According to HSE06@PBE, a neutral O interstitial in rhombohedral gallium monophosphide (space group #166) (28-atom cell) has a calculated widest DOS gap near the Fermi level E_F of 1.732 eV and a calculated gap between the highest occupied and lowest unoccupied levels of 1.732 eV. As measured, undoped GaP (zinc blende, F-43m) has a band gap of 2.26 eV (indirect).
According to PBE+D3(BJ), a two-dimensional crystal of rhombohedral cadmium dichloride (space group #166) (4 layers) has a CBM depth below vacuum of 4.34 eV.
At the PBE level, the (110) surface of B2 FeRh (space group Pm-3m) (4.3 Å film) shows a calculated E_g of 0.00 eV.
According to PET-MAD-S 1.6 (machine-learned potential), a neutral N vacancy (next to 3 Al and 1 In) in InAl2N2P (space group P3m1) (24-atom cell, from the pure elements) has an E_f of 3.23 eV.
According to TPSS, a (1 0 0) slab of rutile hafnium(IV) oxide (12.0 Å film) has a valence band maximum below the vacuum level of 7.67 eV.
According to PBE, a (0 1 0) slab of monoclinic bismuth antimonide (space group #11) (4.5 Å film) has a work function φ of 4.22 eV.
At the LDA level, Sc2PBr2Cl (space group Pmmm) (remark: doubtful: it includes the strain energy of another functional's geometry) shows a formation energy referenced to the P4/mmm phases of Sc2PBr3 and Sc2PCl3 of 21.30 meV atom⁻¹.
According to PBEsol, a (11-20) slab of rhombohedral Mg2AsI (space group #160) (11.0 Å film) has a calculated E_g of 1.21 eV.